Simulation summary

Ni6Pt2GeSi7 (space group Pm), (001)-plane biaxial strain: -2% | DFT-r2SCAN | V/N 12.6 A^3/atom
SnAu2Cd (space group F-43m) | DFT-PBEsol | density ρ 12.99 g/cc | average nearest-neighbor distance ⟨dNN⟩ 2.960 Å | lattice parameter a 6.836 Å | average distance from the Au site to its 8 nearest neighbors 2.960 Å
cubic AlSb | DFT (LDA) | calculated min. direct gap 1.726 eV; vs lab value: smallest direct gap = 2.15 eV
SnP3 (space group R-3m), under uniaxial strain of +4.5% in the [0001] direction | DFT-r2SCAN (remark: without LO-TO splitting) | highest optical phonon frequency at Γ 421 cm^-1
AlIn5P4As2 (space group P3m1) | DFT-r2SCAN | hole effective mass (harmonic mean over directions) 0.217 m₀
MoNb7N8 (space group Pmm2), (010) biaxial strain, ε∥ = +2.4%, ε⊥ = 0 | DFT-r2SCAN | calculated bandgap energy 0.00 eV
TaBiPb2O6 (space group Amm2), (100)-plane biaxial strain: -3% | DFT-PBEsol | lattice parameter a 8.228 Å | unit-cell edge length b 6.140 Å | cell parameter along the c axis 6.321 Å | density ρ 9.362 g/cc | average nearest-neighbor distance ⟨dNN⟩ 2.058 Å | minimum first-shell distance around Ta 1.861 Å
Ti3Nb2Ru5 (space group P2/m), -0.8% uniaxial strain along [100] | DFT-r2SCAN | largest Ti–ligand distance in the first coordination shell 2.697 Å | avg. transverse strain εT 0.254 %
1T'-MoTe2, (001) biaxial strain, ε∥ = +3%, ε⊥ = 0 | PBE+D3(BJ) | average DOS within approximately ±0.4 eV of the Fermi level 0.402 states/eV per atom | E_strained − E_unstrained 23.19 meV atom⁻¹ | average in-plane stress (tensile positive) 4.913 GPa
TiPbO3 (space group Pm-3m), in the PbZrO3 lattice | mBJ | calculated min. direct gap 2.312 eV
Al3As2Sb (space group I-4m2) | PBE+D3 | calculated bandgap energy 1.14 eV
In4PAs2Sb (space group Cm) | DFT-PBE | V/N 30.9 A^3/atom
Pb4SSeTe2 (space group Pmm2) | DFT-r2SCAN | formation energy -0.57 eV atom⁻¹
NiFe5O8 (space group F-43m) | WC | total magnetic moment per atom 0.75 μ_B/atom
tetragonal TiBaO3 (space group P4mm), (110)-plane biaxial strain: +2% | DFT-PBE | E_strained − E_unstrained 6.989 meV atom⁻¹ | average in-plane stress (tensile positive) 4.239 GPa
Hg2NiNb2O8 (space group C2/c) | PBE+U | maximum spin magnetic moment on a single atom 1.800 Bohr magnetons
BiSnSbTe4, nanosheet, in-plane strain: -1%, biaxial | MACE-MPA-0 (machine-learned potential) | E_strained − E_unstrained 1.162 meV atom⁻¹ | avg. in-plane σ2D (tension > 0) -0.783 N/m
InAlGa2As2Bi2 (space group Pm), [001], [010] shear strain component = +3.6% | DFT-PBEsol | E_strained − E_unstrained 2.707 meV atom⁻¹ | shear component of the stress tensor 0.850 GPa
Nd2BiO2 (space group I4/mmm), -1% biaxial strain in the (001) plane | DFT-PBEsol | V/N 20.8 A^3/atom
InCu2LaO4 (space group C2/m), (001)-plane biaxial strain: +2% | HSE03 | calculated bandgap energy 1.91 eV
Ni2CaSi2 (space group I4/mmm) | SevenNet-l3i5 (machine-learned potential) | lowest optical phonon frequency at Γ (imaginary shown as negative) 115.0 cm^-1
alpha-CsCl (space group Pm-3m), (001)-plane biaxial strain: -0.75% | DFT-PBE | E_strained − E_unstrained 0.486 meV atom⁻¹ | average in-plane stress (tensile positive) -0.276 GPa
rutile SnO2 (space group P42/mnm), (110)-plane biaxial strain: +1% | AM05 | calculated min. direct gap 0.728 eV; vs lab value: SnO2 (P42/mnm): band gap = 3.6 eV (n-type)
YSi2 (space group P6/mmm), (0001) biaxial strain, ε∥ = +3%, ε⊥ = 0 | DFT (LDA) (remark: without LO-TO splitting) | highest optical phonon frequency at Γ 357 cm^-1